First-principles data

[HISS + transition-state theory with r2SCAN prefactors] an O vacancy holding two H in amorphous InGaZnO4, mean over sites (remark: a learned potential made the glass; not checked against measurements): log10 of the hop rate (s⁻¹) for the lowest-barrier H jump between metal atoms, charge state 0, 100 °C = 2.1, log10 of the hop rate (s⁻¹) for the lowest-barrier H jump between metal atoms, charge state 0, 250 °C = 5.2, log10 of the hop rate (s⁻¹) for the lowest-barrier H jump between metal atoms, charge state 0, 400 °C = 7.0
[HSE06 (relaxed in HSE06) + transition-state theory with r2SCAN prefactors] interstitial H in amorphous Ga-Zn oxide (Ga:Zn = 1:5), mean over sites (remark: a learned potential made the glass; not checked against measurements): log10 of the hop rate (s⁻¹) for the lowest-barrier H jump between metal atoms, charge state -1, 100 °C = 2.2, log10 of the hop rate (s⁻¹) for the lowest-barrier H jump between metal atoms, charge state -1, 250 °C = 5.4, log10 of the hop rate (s⁻¹) for the lowest-barrier H jump between metal atoms, charge state -1, 400 °C = 7.1
[HSE06 + transition-state theory with r2SCAN prefactors] interstitial H in amorphous In-Ga-Zn oxide (In:Ga:Zn = 2:1:1), mean over sites (remark: a learned potential made the glass; not checked against measurements; in r2SCAN it would probably ionise first at some sites): log10 of the hop rate (s⁻¹) for the lowest-barrier H jump between metal atoms, charge state -1, 100 °C = 2.4, log10 of the hop rate (s⁻¹) for the lowest-barrier H jump between metal atoms, charge state -1, 250 °C = 5.5, log10 of the hop rate (s⁻¹) for the lowest-barrier H jump between metal atoms, charge state -1, 400 °C = 7.2
[HSE06 + transition-state theory with r2SCAN prefactors] oxygen vacancy in amorphous gallium–zinc oxide (Ga:Zn atomic ratio 2:1), per-site values, averaged (remark: a learned potential made the glass; not checked against measurements): log10 of the vacancy hop rate (s⁻¹), lowest-barrier hop, charge state +2, 100 °C = 2.4, log10 of the vacancy hop rate (s⁻¹), lowest-barrier hop, charge state +2, 250 °C = 5.5, log10 of the vacancy hop rate (s⁻¹), lowest-barrier hop, charge state +2, 400 °C = 7.3
[r2SCAN + transition-state theory] one H substituting for O in amorphous In-Ga-Zn oxide (In:Ga:Zn = 1:3:6), per-site values, averaged (remark: a learned potential made the glass; not checked against measurements): log10 of the hop rate (s⁻¹) for the lowest-barrier H jump between metal atoms, charge state +1, 100 °C = -6.5, log10 of the hop rate (s⁻¹) for the lowest-barrier H jump between metal atoms, charge state +1, 250 °C = -0.9, log10 of the hop rate (s⁻¹) for the lowest-barrier H jump between metal atoms, charge state +1, 400 °C = 2.2
[HISS + transition-state theory with r2SCAN prefactors] interstitial H in amorphous In-Zn oxide (In:Zn = 1:3), mean over sites (remark: a learned potential made the glass; not checked against measurements; only 7 of 28 sites gave a value; in r2SCAN it would probably ionise first at some sites; a larger cell would probably lower r2SCAN's barrier at most sites): log10 of the rate in Hz at 100 °C for the lowest-barrier hop that takes H off a metal and into a hydroxyl, charge -1 = -2.4, log10 of the rate in Hz at 250 °C for the lowest-barrier hop that takes H off a metal and into a hydroxyl, charge -1 = 2.1, log10 of the rate in Hz at 400 °C for the lowest-barrier hop that takes H off a metal and into a hydroxyl, charge -1 = 4.6
[r2SCAN + transition-state theory] O vacancy binding two H atoms in amorphous In-Ga-Zn-O (In:Ga:Zn = 3:2:1), per-site values, averaged (remark: a learned potential made the glass; not checked against measurements; in r2SCAN it would probably ionise first at some sites): log10 of the lowest-barrier hop rate per second, two H on metals → one H on metal + hydroxyl, charge 0, 100 °C = -3.1, log10 of the lowest-barrier hop rate per second, two H on metals → one H on metal + hydroxyl, charge 0, 250 °C = 1.5, log10 of the lowest-barrier hop rate per second, two H on metals → one H on metal + hydroxyl, charge 0, 400 °C = 4.1
[r2SCAN + transition-state theory] V_O in a-In2O3, per-site values, averaged (remark: a learned potential made the glass; not checked against measurements): log10 of the vacancy hop rate (s⁻¹), lowest-barrier hop, charge state +2, 100 °C = 4.7, log10 of the vacancy hop rate (s⁻¹), lowest-barrier hop, charge state +2, 250 °C = 7.0, log10 of the vacancy hop rate (s⁻¹), lowest-barrier hop, charge state +2, 400 °C = 8.2